Simulation summary

transition-state theory on ωB97M-V//r²SCAN+rVV10 gives tricarbonyl(trimethylenemethane)ruthenium adsorbed on a full inhibitor layer of aniline (bound by aniline → C6H6N* + H*; 1.7 per nm²), less one molecule per cell, on clean amorphous HfO₂ (lateral cell area: 1.19 nm²) (remark: not checked against measurements; one patch of a glass that a learned potential made; the reference layer relaxed to a lower form; with estimated vibrations) an Arrhenius activation energy of molecular desorption at 250 °C of 1.07 eV, a log10 k_des (k_des in s⁻¹) for desorption of the intact molecule at 150 °C of 5.0, a log10 k_des (k_des in s⁻¹) for desorption of the intact molecule at 250 °C of 7.5 and a log10 k_des (k_des in s⁻¹) for desorption of the intact molecule at 350 °C of 9.2. transition-state theory on optB88-vdW//r²SCAN+rVV10 gives the reaction Ru(EtCp)(dmpd) → C14H19Ru* + H* (by C-H scission; Ru(EtCp)(dmpd) = (2,4-dimethylpentadienyl)(ethylcyclopentadienyl)ruthenium) at a full inhibitor layer of 3-hexyne (bound by hexyne → C6H9* + ½ H2; 2.7 per nm²) on clean (111) facet of Cu (in-plane cell area 1.48 nm², pressure of the gas 10 Pa) (remark: not checked against measurements; a product has no bond to the surface, and might desorb; an unconfirmed saddle; assumes that the H is carried off; the inhibitors move aside, over an unknown barrier; with estimated vibrations) a base-10 logarithm of the per-site net rate in s⁻¹ at 150 °C, assuming no competing reactions of -12.6, a base-10 logarithm of the per-site net rate in s⁻¹ at 250 °C, assuming no competing reactions of -10.4 and a base-10 logarithm of the per-site net rate in s⁻¹ at 350 °C, assuming no competing reactions of -8.8. rev-vdW-DF2//r²SCAN+rVV10 predicts that the reaction C4H12NSi* → CH3* + C3H9NSi* at a full inhibitor layer of bis(dimethylamino)dimethylsilane (bound by SiMe2(NMe2)2 → SiC4H12N* + C2H6N*; 1.3 per nm²) on clean (110) facet of W (lateral cell area: 1.48 nm²) (remark: r2SCAN+rVV10 missed its lab check on layers' densities and losses) has a kinetic barrier of 0.73 eV. transition-state theory on optB88-vdW//r²SCAN+rVV10 gives the reaction MoCl5 → MoCl4* + Cl* at a full inhibitor layer of acetone (bound by acetone → C3H5O* + ½ H2; 3.4 per nm²), less one molecule per cell, on bare (100) face of TiN (in-plane cell area 1.78 nm², pressure of the gas 10 Pa) (remark: not checked against measurements; from a constrained structure, not a true saddle; with estimated vibrations) an Arrhenius parameter Ea for the rate constant from the adsorbed state at 400 °C of 0.94 eV, a log10 of the first-order rate constant for reaction of the adsorbed species, in s⁻¹, at 400 °C of 6.2, a log10 of the rate constant of the reverse reaction in s⁻¹ at 400 °C of 11.2 and a log10(r_fwd / s⁻¹) per site at 400 °C, reverse reaction neglected of 4.1. transition-state theory on r²SCAN+rVV10 predicts that the reaction Ru(tmm)(CO)3 → C7H5O3Ru* + H* (by C-H scission; Ru(tmm)(CO)3 = tricarbonyl(trimethylenemethane)ruthenium) at a full inhibitor layer of butylsilane (bound by SiH3(nBu) → SiC4H10* + H2; 6.3 per nm²), less one molecule per cell, on clean (0001) facet of Ru (in-plane cell area 1.57 nm², pressure of the gas 10 Pa) (remark: not checked against measurements; from a constrained structure, not a true saddle; the inhibitors move aside, over an unknown barrier; the reference layer relaxed to a lower form; with estimated vibrations) has a log10 of the frequency factor for reaction of the adsorbed molecule in s⁻¹ at 250 °C of 12.5 and a log10 of the first-order rate constant for reaction of the adsorbed species, in s⁻¹, at 250 °C of -30.9. transition-state theory on rev-vdW-DF2//r²SCAN+rVV10 gives the reaction O-H* + Ru(EtCp)2 → O-Ru(EtCp)* + EtCpH (Ru(EtCp)2 = bis(ethylcyclopentadienyl)ruthenium) at a full inhibitor layer of trimethoxy(phenyl)silane (bound by SiPh(OMe)3 + H* → SiC8H11O2* + CH4O; 2.1 per nm²), less one molecule per cell, on a-SiO₂ (4.1 OH/nm²) (in-plane cell area 1.45 nm², pressure of the gas 10 Pa) (remark: not checked against measurements; one patch of a glass that a learned potential made; the reference layer relaxed to a lower form; the slab has a lower form; with estimated vibrations) a log10 of the desorption rate constant of the gaseous product in s⁻¹ at 250 °C of 3.0. HSE06-D3(BJ)//r²SCAN+rVV10 gives the reaction O-H* + HfCl4 → O-HfCl3* + HCl at a full inhibitor layer of 3-hexyne (bound by hexyne + H* → C6H11*; 2.8 per nm²) on Cu2O(100) with 5.6 bridging OH per nm² (a model of copper's native oxide) (1.43 nm² cell) (remark: not checked against measurements) an overall energy change of reaction from isolated reactants to isolated products of -0.83 eV.